Calculations on AgMoF8 (P4/n) with r2SCAN+U (remark: the magnetic order is undecided) yield a spontaneous magnetization of 0.09 T and an energy gain of the FM state over the most stable alternative spin configuration of 0.0 meV per magnetic atom.
With HSE06, we obtain for double perovskite Ba2LuRuO6 a spontaneous magnetization of 0.00 T.
Calculations on tetragonal Cr2 O6 Os1 (P42/mnm) with r2SCAN+U yield a spontaneous magnetization of 0.00 T and an energy gain of the FM state over the most stable alternative spin configuration of -41.6 meV per magnetic atom.
With r²SCAN, we obtain for cubic Ba1 Mo1 Nb1 O6 Sr1 (F-43m) a spontaneous magnetization of 0.00 T, an absolute value of the spin polarization at EF of 0.0 % and an energy gain of the FM state over the most stable alternative spin configuration of -183.6 meV per magnetic atom.
Calculations on triclinic Al3 Gd2 O12 W1 Y1 (P1) with r2SCAN+U (remark: the magnetic order is undecided) yield a spontaneous magnetization of 0.78 T and an energy gain of the FM state over the most stable alternative spin configuration of 0.0 meV per magnetic atom.
Calculations on rhombohedral Cl6 Cr1 Ru1 (R3) with r2SCAN+U yield a spontaneous magnetization of 0.00 T and an energy gain of the FM state over the most stable alternative spin configuration of -8 meV per magnetic atom.
Calculations on monoclinic Nb6 O13 (C2/m) with r²SCAN yield a spontaneous magnetization of 0.00 T and an absolute value of the spin polarization at EF of 0.0 %.
With r2SCAN+U, we obtain for CoTaO4 (I41md) a spontaneous magnetization of 0.00 T and an energy gain of the FM state over the most stable alternative spin configuration of -73.6 meV per magnetic atom.
Calculations on orthorhombic Ca2 Co2 O5 (Ima2) with r2SCAN+U yield a spontaneous magnetization of 0.22 T, an absolute value of the spin polarization at EF of 79 % and an energy gain of the FM state over the most stable alternative spin configuration of -37 meV per magnetic atom.
Calculations on Sr2TiReO6 (Fm-3m) with r2SCAN+U yield a spontaneous magnetization of 0.00 T and an absolute value of the spin polarization at EF of 0.0 %.
With r2SCAN+U, we obtain for monoclinic Co2 O6 Te1 (P2) a spontaneous magnetization of 0.00 T and an energy gain of the FM state over the most stable alternative spin configuration of -11 meV per magnetic atom.
With r2SCAN+U, we obtain for triclinic F6 In1 Ni1 (P-1) (remark: the magnetic order is undecided) a spontaneous magnetization of 0.12 T and an energy gain of the FM state over the most stable alternative spin configuration of 0.0 meV per magnetic atom.